Calculated properties

crystal & system & method & remark & result \\
\hline
uncovered (110) face of molybdenum & Br atom (in BrSi; bonded to Si) of reacted SiBr4 (split into BrSi (on Mo) and 3 × Br (on Mo)), coverage 0.89 per nm² & r²SCAN on r²SCAN+rVV10 geometries & other products may be lower & initial-state Bader charge of Br (no core hole) -0.68 e \\
bare NiSi(010), in the setting Pnma, whose b is the shortest axis & Br atom (in Br3Ti; bonded to Ti, and to Si of the surface) of reacted TiBr4 (split into Br3Ti (on Ni and Si) and Br (on Si)), coverage 0.89 per nm² & r²SCAN on r²SCAN+rVV10 geometries & the thin slab distorts; the surface is metastable, as it has a lower form; other products may be lower & initial-state Bader charge of Br (no core hole) -0.61 e; Bader charge of Br with the core hole (hole charge included) -0.04 e; increase in the adsorbate's Bader electron population with the core hole (an overestimate of the charge transfer) 0.58 \\